Computed values

formula  system  theory  remark  result
a-Nb₀.₆P₀.₄O₂.₅/4H-SiC  -  dielectric-dependent PBE0  a learned potential made the glass  calculated band-gap energy of the gate insulator 5.761 eV
tetragonal CuBSe₂(103)/tetragonal CuGaS₂(103) junction  -  r²SCAN+rVV10  not checked against measurements  VBO (CuBSe₂ − CuGaS₂) 0.35 eV; CBO (CuBSe₂ − CuGaS₂) 0.72 eV
YIr₂ in contact with Si(111)  -  r²SCAN  -  interfacial energy γ -0.37 J/m^2
InOs on a-ZrO₂  -  r²SCAN with HSE06 band edges  a learned potential made the glass; doubtful  Schottky barrier Φp 3.925 eV
Se impurity on the Si site at the interface between C54-phase TiSi₂(311) and Si(111)  incorporated dose: 1.3x10^14 at/cm2  HSE  an idealized interface; the same calculation in r2SCAN failed its lab check  Schottky barrier height change for electrons relative to the clean interface -0.02 eV
crystalline NbVN₂ on a-HfO₂, interfacial oxygen 2 nm⁻²  -  r²SCAN  a learned potential made the glass  separated-electrode WF 4.587 eV; unrelaxed work of separation 3.283 J/m^2
largely disordered CuNb on amorphous Al2O3 with 7 O/nm² between them  -  r²SCAN with HSE06 band edges  a learned potential made the glass; doubtful  Schottky barrier Φp 3.665 eV
1L-phosphorene/1L-GeI₂  -  HSE06 with r²SCAN's spin-orbit shift  -  calculated Eg(GeI₂) 2.665 eV; calculated Eg(phosphorene) 1.554 eV
beryllium substitution for indium at the TiN(001)/InP(001) interface  incorporated dose: 1.43x10^14 at/cm2  HSE  the reference site may not be converged; an idealized interface; the same calculation in r2SCAN failed its lab check on Si and Ge  impurity segregation energy (interface minus bulk InP) -0.82 eV
Fm-3m Al(111) on P63/m Si3N4(0001)  -  r²SCAN+rVV10  -  smallest cross-interface atomic separation 1.90 angstrom; dipole potential step across the interface -0.62 eV
Ga-doped CoSi₂/Si(001) interface with a half-filled Co plane (Ga on Si site)  incorporated dose: 1.69x10^14 at/cm2  r²SCAN  the contact is strongly strained; an idealized interface; this method failed its lab check  energy with respect to the main interfacial site when replacing Si in the silicon interior 0.69 eV; energy change on moving the dopant from the main interface site to the Si lattice site in the seventh atomic layer on the Si side 0.65 eV; energy difference ΔE (substitutional site in the 3rd Si atomic plane minus main interfacial site) 0.44 eV; E(Si site, 2nd atomic layer of Si) − E(main interface site) 0.23 eV; energy on the substitutional site in the first atomic layer of Si relative to the main interface site 0.32 eV; energy difference, interfacial interstitial minus principal interface site 0.10 eV
crystalline AgPt on a-Al₂O₃, interfacial oxygen 7 nm⁻²  -  r²SCAN  a learned potential made the glass; this method failed its lab check  EWF 6.617 eV